First-principles data

Within rev-vdW-DF2, the reaction 2 MoOF4(g) + 3/2 CH3OH(g) → Mo(s) + MoO2F2(g) + 3/2 CO(g) + 6 HF(g) (remark: this method missed its lab check, putting depositions too far uphill) is found to have an electronic reaction energy ΔEr of 4.45 eV, a free energy change of the reaction at 200 °C, 1 bar of each gas of 0.84 eV, a free energy change of the reaction at 300 °C, 1 bar of each gas of 0.16 eV and a free energy change of the reaction at 400 °C, 1 bar of each gas of -0.53 eV.

Within RPBE//rev-vdW-DF2, the reaction Ru(EtCp)2(g) + 1/2 [Al(N(CH3)2)3]2(g) → RuAl(s) + 47/20 cyclo[C(CHCH3)CHCHCHCH](g) + 11/20 CH3NCH2(g) + 49/20 HCN(g) + 6 H2(g) (remark: this method missed its lab check, putting depositions too far uphill) is found to have an electronic reaction energy ΔEr of 7.60 eV, a free energy change of the reaction at 200 °C, 1 bar of each gas of -0.95 eV, a free energy change of the reaction at 300 °C, 1 bar of each gas of -2.40 eV and a free energy change of the reaction at 400 °C, 1 bar of each gas of -3.86 eV.

Within r2SCAN+rVV10//rev-vdW-DF2, the reaction Ti(CH3CH(CH3)O)4(g) + 3/2 [Al(N(CH3)2)3]2(g) → Al3Ti(s) + 4 CH3C(CH3)O(g) + 9 CH3NCH2(g) + 13/2 H2(g) (remark: this method missed its lab check, putting depositions too far uphill) is found to have an electronic reaction energy ΔEr of 23.50 eV, a free energy change of the reaction at 200 °C, 1 bar of each gas of 8.42 eV, a free energy change of the reaction at 300 °C, 1 bar of each gas of 5.78 eV and a free energy change of the reaction at 400 °C, 1 bar of each gas of 3.13 eV.

Within optB88-vdW//rev-vdW-DF2, the reaction Ni(iPr-dad)2(g) + Al(C2H5)3(g) → NiAl(s) + 4 CH3CCH(g) + 3 C2H4(g) + 4 HCN(g) + 15/2 H2(g) (iPr-dad: 1,4-diisopropyl-1,4-diazabutadiene) (remark: this method missed its lab check, putting depositions too far uphill) is found to have an electronic reaction energy ΔEr of 17.49 eV, a free energy change of the reaction at 200 °C, 1 bar of each gas of 3.30 eV, a free energy change of the reaction at 300 °C, 1 bar of each gas of 0.84 eV and a free energy change of the reaction at 400 °C, 1 bar of each gas of -1.62 eV.

Within optB88-vdW//rev-vdW-DF2, the reaction Ru(dmbd)(CO)3(g) + 15/2 O2(g) → Ru(s) + 9 CO2(g) + 5 H2(g) (dmbd: 2,3-dimethylbutadiene) (remark: this method missed its lab check, putting depositions too far uphill) is found to have an electronic reaction energy ΔEr of -29.79 eV, a free energy change of the reaction at 200 °C, 1 bar of each gas of -33.28 eV, a free energy change of the reaction at 300 °C, 1 bar of each gas of -33.86 eV and a free energy change of the reaction at 400 °C, 1 bar of each gas of -34.45 eV.

the reaction Rh(EtCp)(CO)2(g) + 37/4 O2(g) → Rh(s) + 7 CO2(g) + 2 CO(g) + 9/2 H2O(g) was studied in r2SCAN+rVV10//rev-vdW-DF2 (remark: this method missed its lab check, putting depositions too far uphill), where its electronic reaction energy ΔEr equals -36.23 eV, its free energy change of the reaction at 200 °C, 1 bar of each gas equals -38.08 eV, its free energy change of the reaction at 300 °C, 1 bar of each gas equals -38.49 eV and its free energy change of the reaction at 400 °C, 1 bar of each gas equals -38.90 eV.

the reaction 53/16 Mo3Si(s) + SiH3N(CH3)2(g) → 19/16 Mo5Si3(s) + 1/4 Si3N4(s) + 2 Mo2C(s) + 9/2 H2(g) was studied in RPBE//rev-vdW-DF2 (remark: not checked against measurements), where its electronic reaction energy ΔEr equals -0.62 eV, its free energy change of the reaction at 200 °C, 1 bar of each gas equals -3.06 eV, its free energy change of the reaction at 300 °C, 1 bar of each gas equals -3.41 eV and its free energy change of the reaction at 400 °C, 1 bar of each gas equals -3.78 eV.

Within r2SCAN+rVV10//rev-vdW-DF2, the reaction 2 Co(acac)2(g) + 9 Al(N(CH3)2)3(g) → Co2Al9(s) + 4 CH3CHCH2(g) + 19 CH3NCH2(g) + 4 C2H4(g) + 8 HCN(g) + 8 CO(g) + 47/2 H2(g) (acac: acetylacetonate) (remark: this method missed its lab check, putting depositions too far uphill) is found to have an electronic reaction energy ΔEr of 63.35 eV, a free energy change of the reaction at 200 °C, 1 bar of each gas of 15.98 eV, a free energy change of the reaction at 300 °C, 1 bar of each gas of 7.76 eV and a free energy change of the reaction at 400 °C, 1 bar of each gas of -0.48 eV.

Within r2SCAN+rVV10//rev-vdW-DF2, the reaction MoH2Cp2(g) + 2 SiH4(g) → MoSi2(s) + 5 C2H2(g) + 5 H2(g) (remark: this method missed its lab check, putting depositions too far uphill) is found to have an electronic reaction energy ΔEr of 9.53 eV, a free energy change of the reaction at 200 °C, 1 bar of each gas of 4.10 eV, a free energy change of the reaction at 300 °C, 1 bar of each gas of 3.10 eV and a free energy change of the reaction at 400 °C, 1 bar of each gas of 2.07 eV.

Within rev-vdW-DF2, the reaction Ir(EtCp)(chd)(g) + 3/16 chd(g) → Ir(s) + cyclo[C(CHCH3)CHCHCHCH](g) + C6H6(g) + 9/8 CH4(g) (chd: 1,3-cyclohexadiene) (remark: this method missed its lab check, putting depositions too far uphill) is found to have an electronic reaction energy ΔEr of -0.78 eV, a free energy change of the reaction at 200 °C, 1 bar of each gas of -2.45 eV, a free energy change of the reaction at 300 °C, 1 bar of each gas of -2.76 eV and a free energy change of the reaction at 400 °C, 1 bar of each gas of -3.08 eV.

the reaction 56/9 Al3Sc(s) + Sc(Me-amd)Cp2(g) → 14/3 Al4C3(s) + 47/9 ScH2(s) + 2 ScN(s) + 77/18 H2(g) (Me-amd: N,N'-dimethylacetamidinate) was studied in r2SCAN+rVV10//rev-vdW-DF2 (remark: this method missed its lab check, putting depositions too far uphill), where its electronic reaction energy ΔEr equals -12.40 eV, its free energy change of the reaction at 200 °C, 1 bar of each gas equals -14.85 eV, its free energy change of the reaction at 300 °C, 1 bar of each gas equals -14.89 eV and its free energy change of the reaction at 400 °C, 1 bar of each gas equals -14.95 eV.

the reaction 6 Al3Ti(s) + Al(C2H5)3(g) → 6 TiC(s) + 19 Al(s) + 15/2 H2(g) was studied in optB88-vdW//rev-vdW-DF2 (remark: this method missed its lab check, putting depositions too far uphill), where its electronic reaction energy ΔEr equals 0.03 eV, its free energy change of the reaction at 200 °C, 1 bar of each gas equals -5.20 eV, its free energy change of the reaction at 300 °C, 1 bar of each gas equals -5.95 eV and its free energy change of the reaction at 400 °C, 1 bar of each gas equals -6.71 eV.

the reaction Ru(CO)5(g) + 2 [Al(CH3)2Cl]2(g) → RuAl2(s) + 2 Al(CH3)Cl2(g) + 5 CO(g) + 6 CH3(g) was studied in rev-vdW-DF2 (remark: this method missed its lab check, putting depositions too far uphill), where its electronic reaction energy ΔEr equals 15.04 eV, its free energy change of the reaction at 200 °C, 1 bar of each gas equals 7.30 eV, its free energy change of the reaction at 300 °C, 1 bar of each gas equals 5.88 eV and its free energy change of the reaction at 400 °C, 1 bar of each gas equals 4.48 eV.

the reaction 3 IrF6(g) + 19/2 SiH3N(CH3)2(g) → Ir3Si5(s) + 9/2 SiF4(g) + 19/2 HN(CH3)2(g) + 19/2 H2(g) was studied in r2SCAN+rVV10//rev-vdW-DF2 (remark: this method missed its lab check, putting depositions too far uphill), where its electronic reaction energy ΔEr equals -46.31 eV, its free energy change of the reaction at 200 °C, 1 bar of each gas equals -51.61 eV, its free energy change of the reaction at 300 °C, 1 bar of each gas equals -52.76 eV and its free energy change of the reaction at 400 °C, 1 bar of each gas equals -53.92 eV.

the reaction 2/3 Ru3(CO)12(g) + 3 SiH4(g) → Ru2Si3(s) + 8 CO(g) + 6 H2(g) was studied in optB88-vdW//rev-vdW-DF2 (remark: this method missed its lab check, putting depositions too far uphill), where its electronic reaction energy ΔEr equals 3.24 eV, its free energy change of the reaction at 200 °C, 1 bar of each gas equals -3.88 eV, its free energy change of the reaction at 300 °C, 1 bar of each gas equals -5.23 eV and its free energy change of the reaction at 400 °C, 1 bar of each gas equals -6.57 eV.

Within RPBE//rev-vdW-DF2, the reaction [AlH(CH3)2]2(g) + 1/2 [NiCl2]2(g) → Ni(s) + Al(CH3)3(g) + Al(CH3)Cl2(g) + H2(g) (remark: this method missed its lab check, putting depositions too far uphill) is found to have an electronic reaction energy ΔEr of -2.22 eV, a free energy change of the reaction at 200 °C, 1 bar of each gas of -3.18 eV, a free energy change of the reaction at 300 °C, 1 bar of each gas of -3.36 eV and a free energy change of the reaction at 400 °C, 1 bar of each gas of -3.55 eV.

Within RPBE//rev-vdW-DF2, the reaction TiBr4(g) + 4 SiH4(g) → TiSi2(s) + 2 SiBr2(g) + 8 H2(g) (remark: this method missed its lab check, putting depositions too far uphill) is found to have an electronic reaction energy ΔEr of 2.92 eV, a free energy change of the reaction at 200 °C, 1 bar of each gas of -0.16 eV, a free energy change of the reaction at 300 °C, 1 bar of each gas of -0.73 eV and a free energy change of the reaction at 400 °C, 1 bar of each gas of -1.32 eV.

the reaction 3 MoBr4(g) + 7 SiHCl3(g) + H2(g) → Mo3Si(s) + 6 SiBr2Cl2(g) + 9 HCl(g) was studied in RPBE//rev-vdW-DF2 (remark: this method missed its lab check, putting depositions too far uphill), where its electronic reaction energy ΔEr equals 0.78 eV, its free energy change of the reaction at 200 °C, 1 bar of each gas equals -1.35 eV, its free energy change of the reaction at 300 °C, 1 bar of each gas equals -1.78 eV and its free energy change of the reaction at 400 °C, 1 bar of each gas equals -2.20 eV.

Within optB88-vdW//rev-vdW-DF2, the reaction 11 Al3Ti(s) + Ti(CH3CH(CH3)O)4(g) → 4/3 Al2O3(s) + 12 TiC(s) + 91/3 Al(s) + 14 H2(g) (remark: this method missed its lab check, putting depositions too far uphill) is found to have an electronic reaction energy ΔEr of -9.65 eV, a free energy change of the reaction at 200 °C, 1 bar of each gas of -20.14 eV, a free energy change of the reaction at 300 °C, 1 bar of each gas of -21.63 eV and a free energy change of the reaction at 400 °C, 1 bar of each gas of -23.14 eV.

Within optB88-vdW//rev-vdW-DF2, the reaction Ni(tmeda)Cl2(g) + 11/3 AlH3(N(CH3)3)(g) → NiAl3(s) + 2/3 AlCl3(g) + tmeda(g) + 11/3 N(CH3)3(g) + 11/2 H2(g) (tmeda: tetramethylethylenediamine) (remark: this method missed its lab check, putting depositions too far uphill) is found to have an electronic reaction energy ΔEr of -2.25 eV, a free energy change of the reaction at 200 °C, 1 bar of each gas of -6.30 eV, a free energy change of the reaction at 300 °C, 1 bar of each gas of -7.07 eV and a free energy change of the reaction at 400 °C, 1 bar of each gas of -7.85 eV.

the reaction RuH2(PF3)4(g) + 18 Al(CH3CH(CH2)CH3)3(g) → RuAl6(s) + 12 Al(CH3CH(CH2)CH3)2F(g) + 8 CH3CH(CH3)CH3(g) + 22 CH3C(CH2)CH3(g) + 2 H2(g) + 4 PH3(g) was studied in rev-vdW-DF2 (remark: this method missed its lab check, putting depositions too far uphill), where its electronic reaction energy ΔEr equals -1.80 eV, its free energy change of the reaction at 200 °C, 1 bar of each gas equals -26.64 eV, its free energy change of the reaction at 300 °C, 1 bar of each gas equals -31.31 eV and its free energy change of the reaction at 400 °C, 1 bar of each gas equals -35.93 eV.

Within RPBE//rev-vdW-DF2, the reaction 8 IrSi(s) + Si2H6(g) → 2 Ir4Si5(s) + 3 H2(g) (remark: not checked against measurements) is found to have an electronic reaction energy ΔEr of -1.18 eV, a free energy change of the reaction at 200 °C, 1 bar of each gas of -1.96 eV, a free energy change of the reaction at 300 °C, 1 bar of each gas of -2.11 eV and a free energy change of the reaction at 400 °C, 1 bar of each gas of -2.25 eV.

Within RPBE//rev-vdW-DF2, the reaction B2H6(g) → 2 B(s) + 3 H2(g) (remark: not checked against measurements) is found to have an electronic reaction energy ΔEr of 0.27 eV, a free energy change of the reaction at 200 °C, 1 bar of each gas of -1.01 eV, a free energy change of the reaction at 300 °C, 1 bar of each gas of -1.21 eV and a free energy change of the reaction at 400 °C, 1 bar of each gas of -1.42 eV.

Within rev-vdW-DF2, the reaction 1/2 Co2(CO)8(g) + 2/3 Si3H8(g) → CoSi2(s) + 4 CO(g) + 8/3 H2(g) (remark: this method missed its lab check, putting depositions too far uphill) is found to have an electronic reaction energy ΔEr of 1.32 eV, a free energy change of the reaction at 200 °C, 1 bar of each gas of -2.28 eV, a free energy change of the reaction at 300 °C, 1 bar of each gas of -2.96 eV and a free energy change of the reaction at 400 °C, 1 bar of each gas of -3.64 eV.